1. Zr5Sn2Te3S9 (Pm, monoclinic), no spin: r2SCAN+rVV10 formation energy from the elements -1.35 eV atom⁻¹
2. Sr5Mn3O12 (R-3, rhombohedral): r2SCAN+U formation energy from the elements -2.46 eV atom⁻¹